DFT results

C on O's site next to interstitial H in bixbyite In2O3 [Ia-3] (in its lowest form at each charge) was studied in DD-r2SCAN (remark: not checked against measurements), where its lowest eigenvalue of the elastic dipole tensor in charge state +1, with the Fermi level at the VBM (positive for lattice expansion) equals 2.8 eV, its median eigenvalue of P$_{ij}$ for q = +1 and E$_{F}$ = E$_{v}$ (positive = lattice expansion) equals 5.4 eV and its largest eigenvalue of the defect force-dipole tensor at charge +1, with the Fermi level at the valence band edge (positive when the defect expands the lattice) equals 20.4 eV.
Within DFT-r2SCAN, Rh [Fm-3m] (in tension along [110], other stresses relaxed) is found to have a transverse strain along [001] at 11.2% tensile strain of -5.4 % and a transverse strain along [001] at 12.5% tensile strain of -6.2 %.
Within ωB97X-D3(BJ), gaseous AlMe(NH2) (name: amido(methyl)aluminium) is found to have an Al–C separation of 1.971 angstrom, an Al–N separation of 1.781 angstrom and an angle subtended at Al by C and N of 117 °.
Within RPBE + defect scattering theory, an O interstitial (O$_\text{i}$) in calcium disilicide [R$\bar{3}$m] (remark: not checked against measurements) is found to have an average residual resistivity per at.% over crystal directions, dilute limit of 20.3 μΩ cm per at.%.
the reaction RuCp2* + O* → Ru(Cp)* + cyclo[CH(O)CHCHCHCH]* on Ru(10-15) was studied in optB88-vdW//rev-vdW-DF2 (remark: the same calculation in rev-vdW-DF2 missed its lab check; only an estimate, as no saddle converged), where its E$_{act}$ vs. separately adsorbed reactants equals 2.08 eV.
Within DFT-PBEsol, tetragonal (P42/nmc) Hf$_{0.5}$Zr$_{0.5}$O$_{2}$ co-doped with 6.25 at.% Ge and 6.25 at.% Ti (cation basis) (0 GPa, Hf$_{14}$Zr$_{14}$Ge$_{2}$Ti$_{2}$O$_{64}$ quasirandom supercell, single configuration) (remark: the same calculation in r2SCAN+rVV10 missed its lab check; the tetragonal cell is distorted, and is tetragonal only on average; the cell is held, and may deform if free; functionals disagree widely) is found to have an ε$_{r}$^S (static, mean) of 45.7, a minimum principal static dielectric constant (clamped, constant strain) of 20.8, an intermediate principal component of the static permittivity tensor (clamped) of 47.2 and a greatest principal value of the static relative permittivity tensor at zero strain change of 69.2.
Within scalar-relativistic MP2, the Y + La system (two neutral atoms in free space) (ΔE = E$_{pair}$ − ΣE_atom, lowest electronic state identified) (remark: not checked against measurements) is found to have a pair potential V(r) at r = 0.8 Å of 628.2 eV, a pair potential V(r) at r = 0.9 Å of 403.0 eV, a pair potential V(r) at r = 1 Å of 269.0 eV, a pair potential V(r) at r = 1.1 Å of 183.3 eV, a pair potential V(r) at r = 1.2 Å of 124.0 eV and a pair potential V(r) at r = 1.3 Å of 85.00 eV.
Within DFT-r2SCAN, an O atom (bonded to 1 In and 2 Zn; 1.72 Å from the defect) at interstitial H (charge +1; as a hydroxyl; nearest metals In at 2.5 Å, In at 2.7 Å, In at 2.7 Å, Zn at 2.8 Å and Zn at 3.0 Å) in non-crystalline In–Ga–Zn oxide with [In]:[Ga]:[Zn] = 5:1:6 (remark: not checked against measurements; a learned potential made the glass; without the cell's charged background, about 0.2 eV higher per unit of positive charge; with the core hole its sign may differ) is found to have an O 1s XPS binding energy shift (initial-state approximation) referenced to the mean of all O sites in the defect-free film of 0.04 eV and an initial-state contribution to the O 1s binding energy shift, referenced to the same atom with no defect present of 0.21 eV.
Within r2SCAN + Boltzmann transport with a constant mean free path, ScRe2O6 [P21/c] (r2SCAN structure, axes b < c < a) (remark: this method missed its lab check; so anisotropic that a polycrystal's value can lie far from the mean) is found to have an orientationally averaged weak-field ordinary Hall coefficient at 295 K of -4.43 ×10⁻¹⁰ m³/C.
Within DFT-PBEsol, polar orthorhombic ZrO$_{2}$ (space group 29) with cation-site Al at 6.25% and compensating O vacancies on 1.56% of the O sublattice (epitaxially strained to the (111) plane of the polar phase at +1% biaxial strain, in its own lowest-energy orientation, single Zr$_{30}$Al$_{2}$O$_{63}$ SQS) (remark: not checked against measurements) is found to have a shortest edge length of the pseudo-cubic unit cell of 5.045 angstrom, an intermediate pseudocubic lattice parameter of 5.062 angstrom and a longest pseudocubic lattice parameter of 5.269 angstrom.
The reaction N-H* + WCl5 → N-WCl4* + HCl at a full inhibitor layer of acetylacetone (enol) (bound by Hacac + NH2* → C5H7O2* + NH3; 3.4 per nm²), less one molecule per cell, on a-Si$_{3}$N$_{4}$ with an areal density of 4.3 per nm² for NH$_{2}$ and 4.3 per nm² for NH (lateral cell area 1.16 nm², under 10 Pa of gas) was studied in transition-state theory on r2SCAN+rVV10 (remark: not checked against measurements; from a constrained structure, not a true saddle; its edge-sharing tetrahedra may be unusually reactive; one patch of a glass that a learned potential made; the slab has a lower form; the true top may be higher; with estimated vibrations), where its Arrhenius activation energy of the reaction from the adsorbed state at 400 °C equals 2.06 eV, its log10 of the prefactor of the reaction from the adsorbed state in s⁻¹ at 400 °C equals 13.2, its log10[k(400 °C)/s⁻¹] for the adsorbed precursor state reacting equals -2.2 and its log10 γ (γ = reaction probability per collision) at 400 °C equals -8.4.
Within transition-state theory on HSE06-D3(BJ)//r2SCAN+rVV10, the reaction O-H* + MoO2Br2 → O-MoO2Br* + HBr on amorphous SiO$_{2}$ film surface with an areal OH density of 4.1/nm² (lateral cell area 1.45 nm², under 10 Pa of gas) (remark: r2SCAN+rVV10 missed its lab check on sticking probabilities; one patch of a glass that a learned potential made; the slab has a lower form) is found to have an Arrhenius activation energy of the reaction from the adsorbed state at 250 °C of 0.97 eV, a log10[k(250 °C)/s⁻¹] for the adsorbed precursor state reacting of 3.3, a decadic logarithm of the reverse reaction rate constant, k in s⁻¹, at 250 °C of 9.6 and a log10 γ (γ = reaction probability per collision) at 250 °C of -4.6.
Within harmonic transition-state theory on rev-vdW-DF2, the reaction MoO(OH)Cl2* → MoOCl2* + OH* on Si-terminated Mo5Si3(110) (remark: this method missed its lab check on barriers; the barrier may be far too high, as the path may not begin at the reactant's lowest pose; no saddle, as the path falls straight to the products) is found to have a log10 k$_{b}$ (s⁻¹ per site, unit coverages) at 300 °C of 7.6.
Within r2SCAN+rVV10, an isolated slab with 6 metal-atom layers built from bulk antipolar Pbca HfO$_{2}$ in the (001) orientation (Miller indices referred to a 10.0 × 5.2 × 5.0 Å cell, clean surface) (remark: not checked against measurements; the k-mesh can miss a band edge) is found to have a mean ionization potential (IP) of the top and bottom surfaces of 7.08 eV, an E$_{vac}$ − E$_{CBM}$ averaged over both faces of 3.06 eV and a computed energy band gap (counting any surface states) of 4.03 eV.
Within ωB97M(2)//PBE0-D3(BJ), the gas-phase reaction BCl2(NHiPr) → BCl2(NH2) + propene (remark: not checked against measurements) is found to have an enthalpy of activation, ΔH‡, at T = 298 K for one step of 329.7 kJ/mol.
zinc- and niobium-codoped wurtzite GaN, with 25% and 12.5% of cation sites occupied, respectively (0 GPa, Ga$_{30}$Zn$_{12}$Nb$_{6}$N$_{48}$ quasirandom supercell, single configuration) was studied in DFT-PBEsol (remark: not checked against measurements), where its static dielectric constant perpendicular to c at fixed strain equals 12.43 and its static dielectric constant parallel to c at constant strain, ε$_{∥}$^S equals 15.00.
Within DFT-PBEsol, polar orthorhombic (Pca21) Hf0.5Zr0.5O2 with Sc on 6.25% of the cation sites and compensating vacancies on 1.56% of the O sites ((001) film at +2% biaxial strain, one quasi-random Hf15Zr15Sc2O63 cell) (remark: not checked against measurements) is found to have a lattice constant a of 5.338 angstrom, a lattice parameter b of 5.135 angstrom and a lattice parameter c of 5.006 angstrom.
polar Pca21 ZrO$_{2}$ containing 6.25 La atoms per 100 cation sites and 1.56 compensating vacancies per 100 O sites (dopants successively filling adjacent cation sheets normal to [001]) (stress-free conditions, Zr$_{30}$La$_{2}$O$_{63}$ computational cell, concerted polarization reversal of the whole cell via the tetragonal state) was studied in r2SCAN+rVV10, where its volume per cation at the transition state equals 34.78 Å^3 and its computed energy band gap (at the transition state) equals 3.95 eV.
Within DFT-r2SCAN, an O atom (bonded to 1 Ga and 3 Zn; 2.64 Å from the defect) at an O vacancy holding two H (charge 0; as two H on metals; the missing O was bonded to 2 Ga and 1 Zn; nearest metals Ga at 1.8 Å, Zn at 1.9 Å, Ga at 2.2 Å, Zn at 3.2 Å and Ga at 3.2 Å) in amorphous Ga-Zn-O with Ga:Zn = 1:1 (remark: such values missed their lab check; a learned potential made the glass) is found to have a ¹⁷O quadrupolar coupling constant C_Q of -3.01 MHz and an EFG tensor asymmetry of 0.70.
Within DFT-r2SCAN, aluminum(III) oxide [R$\bar{3}$c] (α-Al2O3 structure type, tensile axis ∥ [2$\bar{1}$$\bar{1}$0], other σ$_{ij}$ = 0) is found to have a bond distance r_Al–O (bond with the largest elongation, ε$_{tensile}$ = 0%) of 1.855 angstrom, a bond distance r_Al–O (bond with the largest elongation, ε$_{tensile}$ = 1%) of 1.867 angstrom, a bond distance r_Al–O (bond with the largest elongation, ε$_{tensile}$ = 2.5%) of 1.886 angstrom, a bond distance r_Al–O (bond with the largest elongation, ε$_{tensile}$ = 5%) of 1.921 angstrom, a bond distance r_Al–O (bond with the largest elongation, ε$_{tensile}$ = 7.5%) of 1.962 angstrom and a bond distance r_Al–O (bond with the largest elongation, ε$_{tensile}$ = 10%) of 2.009 angstrom.
AlH$_{3}$Br* → AlH$_{2}$Br* + H* on the Al-terminated Al$_{3}$Ti(110) surface was studied in rev-vdW-DF2 (remark: this method missed its lab check), where its barrier height from the adsorbed reactant to the transition state equals 0.10 eV.
Within LAK on r2SCAN geometries, an O atom (bonded to 3 In and 1 Zn; 3.27 Å from the defect) at interstitial H (charge -1; as H on metal; nearest metals Zn at 1.6 Å, In at 1.8 Å, In at 3.4 Å, In at 3.4 Å and Zn at 3.4 Å) in a-InGaZnO$_{4}$ obtained at a quenching rate of 3 K ps⁻¹ (remark: such values missed their lab check; a learned potential made the glass; usually not the lowest form at this charge; includes a lasting rearrangement of the glass) is found to have a ¹⁷O quadrupolar coupling constant C_Q of 1.90 MHz.
Within r2SCAN ΔSCF on r2SCAN+rVV10 geometries, an O atom (bonded to H, and to 3 Cu of the surface) of intact adsorbed OH on bare Cu(111) (coverage 1.14 per nm²) (remark: not checked against measurements) is found to have an O 1s BE shift from O with 2 bonded H neighbors in H$_{2}$O vapor (WF of the adsorbate-free surface added) of -3.89 eV, an initial-state O 1s binding energy shift (vs. O bound to 2 H in gaseous H$_{2}$O, work function of the adsorbate-free surface added) of 1.12 eV and a core-hole screening part of ΔE$_{B}$(O 1s) relative to O coordinated by 2 H in H$_{2}$O(g), with the adsorbate-free work function Φ added of -5.01 eV.
The nearest metal to an H on metal at an O vacancy holding one H (charge -1; with two electrons trapped on metals) in non-crystalline In–Ga–Zn oxide with [In]:[Ga]:[Zn] = 4:2:3 was studied in HSE06 ΔSCF on r2SCAN geometries (remark: not checked against measurements; a learned potential made the glass; without the cell's charged background, about 0.2 eV higher per unit of positive charge; some sites may ionize in a larger cell; some sites include a lasting rearrangement of the glass; most sites are probably less stable than at charge +1), where its site-averaged Ga 2p CLS (5 Ga sites, site BE minus mean Ga BE in the defect-free film) equals 0.10 eV, its lowest Ga 2p binding energy shift among 5 Ga sites with respect to the Ga average in the defect-free film equals -0.10 eV and its Ga 2p core-level binding energy shift relative to the Ga average in the defect-free film (maximum over 5 sites where the atom is Ga) equals 0.22 eV.
cyclo[CH(SiCl)CHCHCHCH]* ⟶ cyclo[CH(Si)CHCHCHCH]* + Cl* on NbSi$_{2}$(10$\bar{1}$2) with Si termination was studied in rev-vdW-DF2 (remark: the barrier may be too low, as DFT didn't follow the whole path), where its Cl-Si bond length in the transition state (breaking bond) equals 2.59 angstrom, its imaginary frequency of the transition state (magnitude, rigid slab) equals 17 1/cm, its net Bader charge of the adsorbate at the transition state equals -1.72 e and its ZPE difference between transition state and initial state equals -0.02 eV.
C [Fd-3m] (in uniaxial strain normal to (100), lateral lattice held) was studied in DFT-r2SCAN, where its true stress in tension at 1.2% strain equals 13.1 GPa, its true stress in tension at 3% strain equals 32.1 GPa, its true stress in tension at 6% strain equals 61.7 GPa, its true stress in tension at 9% strain equals 88.8 GPa, its true stress in tension at 12% strain equals 113.5 GPa and its true stress in tension at 15% strain equals 135.9 GPa.
Within scalar-relativistic PBE0, an isolated pair of neutral Mo and Au atoms (lowest electronic state found, relative to the separate atoms) (remark: not checked against measurements) is found to have a pair potential V(r) at r = 2.4 Å of -1.837 eV.
Within HSE06 on r2SCAN+rVV10 geometries, wurtzite AlN doped with 8.33% La on the cation sites (biaxially strained (+3%) (0001) film, single Al$_{44}$La$_{4}$N$_{48}$ SQS, coherent polarization reversal through the layered hexagonal phase) (remark: not checked against measurements) is found to have a polarization switching barrier of 260.8 meV per formula unit.
Within r2SCAN+rVV10//rev-vdW-DF2, the reaction MoO2I2(g) + 2 H2(g) → Mo(s) + I2(g) + 2 H2O(g) (remark: this method missed its lab check, putting depositions too far uphill) is found to have a reaction energy without zero-point or thermal corrections of 0.51 eV, a free energy of reaction, ΔG$_{r}$, at 200 °C and a partial pressure of 1 bar for each gas of 0.79 eV, a free energy of reaction, ΔG$_{r}$, at 300 °C and a partial pressure of 1 bar for each gas of 0.77 eV and a free energy of reaction, ΔG$_{r}$, at 400 °C and a partial pressure of 1 bar for each gas of 0.77 eV.
Within r2SCAN+rVV10, Y,Ge-codoped t-ZrO$_{2}$ (P42/nmc) with 12.5% Y and 6.25% Ge on the cation sublattice and 3.12% of O sites vacant for charge compensation (0 GPa, Zr$_{26}$Y$_{4}$Ge$_{2}$O$_{62}$ quasirandom supercell, single configuration) is found to have a density ρ of 5.942 g/cc and an effective polar phonon frequency of 244 1/cm.
P on Si's site next to interstitial H in Si2N2O [Cmc21] (charge +1, spin 1/2, about C1 symmetry) was studied in DFT-HSE06 (remark: this charge is never the stable one), where its summed spin population Σρ(H) equals 0.86 electrons, its summed spin population Σρ(N) equals 0.09 electrons, its summed spin population Σρ(O) equals 0.05 electrons, its summed spin population Σρ(P) equals 0.00 electrons and its summed spin population Σρ(Si) equals 0.00 electrons.
Within PBEsol on r2SCAN+rVV10 geometries, a (001)-oriented rock-salt MgO/CaO superlattice (repeat unit of 3 then 1 cation planes, zero applied stress, space group P4/mmm, axes a ≤ b of the pseudocubic cell) (remark: not checked against measurements) is found to have a site-averaged aa component of the Mg Born effective charge tensor of 2.03 e, an average Born effective charge of Mg along the b axis of 2.03 e, a mean Z*$_{cc}$(Mg) of 2.04 e, a site-averaged aa component of the Ca Born effective charge tensor of 2.45 e, an average Born effective charge of Ca along the b axis of 2.45 e and a mean Z*$_{cc}$(Ca) of 2.08 e.